DFT results

We ran DFT (LDA) on anticotunnite Mg$_{2}$Ge ((001) plane strained biaxially by -0.8%) and found that its electronic density of states near the Fermi level (within about 0.4 eV) is 0.207 states/eV per atom, its total energy per atom referenced to zero strain is 1.018 meV/atom and its average in-plane normal stress (+ tensile, − compressive) is -0.987 GPa.

When calcium ferrite-type NaTi$_{2}$O$_{4}$ is calculated with LAK, the net magnetic moment μ is 0.14 Bohr magnetons per atom.